Simulation summary

Calculations on an interfacial Si dangling bond (O₂Si back-bonds) at the Si(110)/SiO₂ interface (1.4 Å into the amorphous SiO2 from interface 1, total charge 0, reaction: Si• + H2O → Si-OH + H) with RPBE (remark: one path at one site in one model; the released atom ends up bonded, not free; an end point may not be fully relaxed; not checked against measurements) yield an energy change from the isolated neutral dangling bond and gaseous H₂O to the final state of -0.12 eV.